First-principles data

Crystal; Symmetry; Theory; Result; lab value
CdInAsS; R3m; Boltzmann equation in r²SCAN+rVV10; "share of the lattice thermal conductivity that is tunnelling between modes at 300 K by the Boltzmann equation in r2SCAN 0.50 %; ratio of the best direction's lattice thermal conductivity to the worst's at 300 K by the Boltzmann equation in r2SCAN 1.00; lattice thermal conductivity in its worst direction at 300 K by the Boltzmann equation in r2SCAN 12.83 W/(m K); mean width of the phonons, as a share of their frequency, at 300 K by the Boltzmann equation in r2SCAN 1.08 %; mean lattice thermal conductivity at 300 K by the Boltzmann equation in r2SCAN 12.84 W/(m K); mean lattice thermal conductivity in r2SCAN with dispersion forces at 300 K in grains of 20 nm 2.59 W/(m K)"; -
rhombohedral LaOF; R-3m; Boltzmann equation in r²SCAN; "share of the lattice thermal conductivity that is tunnelling between modes at 300 K by the Boltzmann equation in r2SCAN 3.00 %; ratio of the best direction's lattice thermal conductivity to the worst's at 300 K by the Boltzmann equation in r2SCAN 1.64; lattice thermal conductivity in its worst direction at 300 K by the Boltzmann equation in r2SCAN 4.98 W/(m K); mean width of the phonons, as a share of their frequency, at 300 K by the Boltzmann equation in r2SCAN 2.20 %; mean lattice thermal conductivity in r2SCAN at 300 K 7.1 W/(m K)"; -
In4SnSe8; R3m; Boltzmann equation in r²SCAN+rVV10; "share of the lattice thermal conductivity that is tunnelling between modes at 300 K by the Boltzmann equation in r2SCAN 10.12 %; ratio of the best direction's lattice thermal conductivity to the worst's at 300 K by the Boltzmann equation in r2SCAN 1.09; lattice thermal conductivity in its worst direction at 300 K by the Boltzmann equation in r2SCAN 1.63 W/(m K); mean width of the phonons, as a share of their frequency, at 300 K by the Boltzmann equation in r2SCAN 3.40 %; mean lattice thermal conductivity at 300 K by the Boltzmann equation in r2SCAN 1.68 W/(m K); mean lattice thermal conductivity in r2SCAN with dispersion forces at 300 K in grains of 20 nm 0.676 W/(m K)"; -
Ga4Sb3As; I-42m; Boltzmann equation in r²SCAN+rVV10; "share of the lattice thermal conductivity that is tunnelling between modes at 300 K by the Boltzmann equation in r2SCAN 1.00 %; ratio of the best direction's lattice thermal conductivity to the worst's at 300 K by the Boltzmann equation in r2SCAN 1.15; lattice thermal conductivity in its worst direction at 300 K by the Boltzmann equation in r2SCAN 19.94 W/(m K); mean width of the phonons, as a share of their frequency, at 300 K by the Boltzmann equation in r2SCAN 0.50 %; mean lattice thermal conductivity in r2SCAN with dispersion forces at 300 K 21.9 W/(m K)"; GaAs0.25Sb0.75 (alloy, F-43m): thermal conductivity 0.058 W/(cm K) (ceramic, 300 K, total, hot pressed)
B8O; Cm; Boltzmann equation in r²SCAN; "share of the lattice thermal conductivity that is tunnelling between modes at 300 K by the Boltzmann equation in r2SCAN 0.00 %; ratio of the best direction's lattice thermal conductivity to the worst's at 300 K by the Boltzmann equation in r2SCAN 1.39; lattice thermal conductivity in its worst direction at 300 K by the Boltzmann equation in r2SCAN 95.68 W/(m K); mean width of the phonons, as a share of their frequency, at 300 K by the Boltzmann equation in r2SCAN 0.20 %; mean lattice thermal conductivity in r2SCAN at 300 K 113.06 W/(m K)"; -
forsterite (Mg2SiO4); Pnma; Boltzmann equation in r²SCAN; "share of the lattice thermal conductivity that is tunnelling between modes at 300 K by the Boltzmann equation in r2SCAN 4.84 %; mean width of the phonons, as a share of their frequency, at 300 K by the Boltzmann equation in r2SCAN 1.18 %"; -
columbite-type MgNb2O6; -; Boltzmann equation in r²SCAN; "share of the lattice thermal conductivity that is tunnelling between modes at 300 K by the Boltzmann equation in r2SCAN 10.00 %; ratio of the best direction's lattice thermal conductivity to the worst's at 300 K by the Boltzmann equation in r2SCAN 1.65; lattice thermal conductivity in its worst direction at 300 K by the Boltzmann equation in r2SCAN 4.95 W/(m K); mean width of the phonons, as a share of their frequency, at 300 K by the Boltzmann equation in r2SCAN 1.70 %; mean lattice thermal conductivity at 300 K by the Boltzmann equation in r2SCAN 6.12 W/(m K)"; -
ordered Cd0.8Zn0.2Se; R3m, #160; Boltzmann equation in r²SCAN; "share of the lattice thermal conductivity that is tunnelling between modes at 300 K by the Boltzmann equation in r2SCAN 2.77 %; ratio of the best direction's lattice thermal conductivity to the worst's at 300 K by the Boltzmann equation in r2SCAN 1.00; lattice thermal conductivity in its worst direction at 300 K by the Boltzmann equation in r2SCAN 4.51 W/(m K); mean width of the phonons, as a share of their frequency, at 300 K by the Boltzmann equation in r2SCAN 2.54 %; mean lattice thermal conductivity in r2SCAN at 300 K 4.51 W/(m K)"; -
CdCu2SSnTe3; Cm, #8; Boltzmann equation in r²SCAN+rVV10; "share of the lattice thermal conductivity that is tunnelling between modes at 300 K by the Boltzmann equation in r2SCAN 1.82 %; ratio of the lattice thermal conductivity in r2SCAN with dispersion forces at 300 K in the best direction to that in the worst 1.34; lattice thermal conductivity in r2SCAN with dispersion forces at 300 K in the worst direction 3.30 W/(m K); mean width of the phonons, as a share of their frequency, in r2SCAN with dispersion forces at 300 K 2.1 %; mean lattice thermal conductivity at 300 K by the Boltzmann equation in r2SCAN 3.93 W/(m K)"; -
Ca2LaRuO6; Pc; Boltzmann equation in r²SCAN; "share of the lattice thermal conductivity that is tunnelling between modes at 300 K by the Boltzmann equation in r2SCAN 20.93 %; mean width of the phonons, as a share of their frequency, at 300 K by the Boltzmann equation in r2SCAN 3.18 %"; -
Ag2CdGeS2Te2; C2, #5; Boltzmann equation in r²SCAN; "share of the lattice thermal conductivity that is tunnelling between modes at 300 K by the Boltzmann equation in r2SCAN 22.73 %; ratio of the lattice thermal conductivity in r2SCAN at 300 K in the best direction to that in the worst 1.13; lattice thermal conductivity in r2SCAN at 300 K in the worst direction 0.47 W/(m K); mean width of the phonons, as a share of their frequency, in r2SCAN at 300 K 7.7 %; mean lattice thermal conductivity at 300 K by the Boltzmann equation in r2SCAN 0.50 W/(m K)"; -
Sr-åkermanite (Sr2MgSi2O7); P-421m; Boltzmann equation in r²SCAN; "share of the lattice thermal conductivity that is tunnelling between modes at 300 K by the Boltzmann equation in r2SCAN 17.08 %; ratio of the best direction's lattice thermal conductivity to the worst's at 300 K by the Boltzmann equation in r2SCAN 1.41; lattice thermal conductivity in r2SCAN at 300 K in the worst direction 2.24 W/(m K); mean width of the phonons, as a share of their frequency, at 300 K by the Boltzmann equation in r2SCAN 2.94 %; mean lattice thermal conductivity at 300 K by the Boltzmann equation in r2SCAN 2.86 W/(m K)"; -